Formula, Space group, Theory, Result
Rb3SmP2S8, P21, r²SCAN+rVV10, avg. Bader vol. (Rb) 27.7 Å3; avg. Bader vol. (Sm) 17.6 Å3; avg. Bader vol. (P) 9.8 Å3; avg. Bader vol. (S) 31.2 Å3
Sr2InOsO6, P21/c, r²SCAN, rigidity modulus 70.2 GPa; tensile modulus 184 GPa; negative ratio of transverse to axial strain 0.31; density 7.29 g/cm³; inverse volume compressibility 163 GPa; universal elastic anisotropy (A_U) 0.08